Simulation summary

Within HSE06 on r2SCAN+rVV10 geometries, an SnS-type monolayer of SnSe (at +2% strain along the zigzag axis with the other axis held, relaxed from a polar start) (remark: not checked against measurements) is found to have an in-plane 2D polarization of 295 pC/m and an effective charge of a metal atom over its polar displacement of 4.6 e.